ferroelectric orthorhombic HfO2, (Ti_Hf + Si_Hf) complex, charge -3, spin 3/2, about C1 symmetry, nucleus: O with 1 Si at 1.70 Å and 2 Hf at 2.09 to 2.23 Å, 3.18 Å from the atom with the most spin by r²SCAN on HSE06 geometries (remark: a state with opposed spins is lower; the ground state is unsure; the electron may be partly the host's own; in a test radical the isotropic part was over 25% off the all-electron value) -> isotropic ¹⁷O hyperfine constant A_iso -15.4 MHz, ¹⁷O dipolar hyperfine coupling T (A∥ = a_iso + 2T) -2.07 MHz